Simulation summary

- orthorhombic Hf₂PbBaO₆ (space group Pmm2): GW (G0W0@PBE) computed lowest direct band-gap energy E_dir 4.603 eV
- trigonal Al₂CuPt₂ (space group P3m1): EAM (force field) lowest q = 0 optical phonon frequency ν_opt (minus sign if imaginary) 53.14 1/cm
- Al4PAs2Sb (space group P3m1): SevenNet-0 (machine-learned potential) bulk modulus B0 66 GPa
- Hf5NbN6 (space group P-3m1): MACE-MPA-0 (machine-learned potential) C44 149.9 GPa, polycrystalline Poisson's ratio ν (Hill average) 0.308, speed of sound (longitudinal, polycrystalline) 5.900 km/s, polycrystalline transverse sound velocity 3.109 km/s, θD from elastic constants 457.8 K